[r2SCAN+rVV10//rev-vdW-DF2] Rh(CH₂CHCH₂)₂(CH₂CHCH)* → Rh(CH₂CHCH₂)₂* + CH₂CHCH* on Si-terminated RhSi(011) (MnP type, lattice parameters b < a < c) (remark: the same calculation in rev-vdW-DF2 missed its lab check; the saddle has no imaginary mode on a rigid slab; the barrier may be too low, as DFT didn't follow the whole path): activation barrier from the adsorbed reactant = 0.72 eV